{"compound": "ScRhNiSi3 (scandium rhodium nickel silicide)", "space_group": "C2/m", "system": "Sn_Si (3-fold site), 1/24 substitution", "method": "vdW-DF-cx", "electronic DOS in a window of about ±0.4 eV centered on the Fermi energy [states/eV per atom]": 0.378}
{"compound": "Mn2AlZn intermetallic", "space_group": "P4/mmm", "method": "DFT (PBEsol)", "electronic DOS in a window of about ±0.4 eV centered on the Fermi energy [states/eV per atom]": 0.689, "spin polarization near the Fermi level [%]": -52.64, "max. atomic spin moment ms [μ_B]": 2.299, "MCA energy (positive for easy-axis anisotropy) [meV atom⁻¹]": -0.030, "K_MCA (> 0 for an easy axis) [MJ/m³]": -0.386, "orbital contribution to the magnetic moment of the most magnetic element [μ_B]": 0.025}
{"compound": "Y3PtIn5", "space_group": "P31m", "system": "Zn substituting for In (9-fold site), 1 in 15", "method": "r2SCAN+rVV10", "electronic DOS in a window of about ±0.4 eV centered on the Fermi energy [states/eV per atom]": 0.297}
{"compound": "Ta4InC2P", "space_group": "P-6m2", "system": "Hf_Ta (site 1 of 2), 1/16 substitution", "method": "r2SCAN meta-GGA", "electronic DOS in a window of about ±0.4 eV centered on the Fermi energy [states/eV per atom]": 0.355}
{"compound": "C15 NbCr2", "system": "Ta_Cr, 1/16 substitution", "method": "HSE06 hybrid DFT", "electronic DOS in a window of about ±0.4 eV centered on the Fermi energy [states/eV per atom]": 0.605}
{"compound": "Y2BiTe (yttrium bismuth telluride)", "space_group": "R-3m", "system": "neutral V_Te, 28-atom simulation cell", "method": "HISS", "electronic DOS in a window of about ±0.4 eV centered on the Fermi energy [states/eV per atom]": 0.365}
{"compound": "PdNi2Sn intermetallic", "space_group": "P4/mmm", "system": "Ag_Pd, 1/8 substitution", "method": "DFT (PBEsol)", "remark": "doubtful: the average over energy may be far from the value at the Fermi level itself, and can even change the other way", "electronic DOS in a window of about ±0.4 eV centered on the Fermi energy [states/eV per atom]": 0.590}
{"compound": "A15 triniobium aluminide", "space_group": "Pm-3n", "system": "Pb_Al, 1/8 substitution", "method": "DFT (PBEsol)", "electronic DOS in a window of about ±0.4 eV centered on the Fermi energy [states/eV per atom]": 1.216}